Calculated properties

When Pt₂CuAl (space group P4/mmm) is calculated with r2SCAN, from the Fermi surface, the average plasma frequency ωp is 4.31 eV.